DFT results

nickel monosilicide (NiSi) (No. 62), chromium diffusing interstitially, axes b < a < c / r2SCAN / QB(Cr, TS) from Bader charge analysis 0.60 e / Cr magnetic moment at the saddle point 2.64 μB / relaxation volume ΔV_rel at the transition state 22.2 Å3 / d_min(Cr-Ni) at the TS 2.24 Å / d_min(Cr-Si) at the TS 2.32 Å
iridium oxide (IrO2) (No. 136), chromium diffusing interstitially / r2SCAN / Q_Bader(Cr), lowest-energy state 1.61 e / Cr magnetic moment in the lowest-energy configuration 2.09 μB / ground-state relaxation volume 12.4 Å3 / minimum Cr-O distance in the ground state 1.88 Å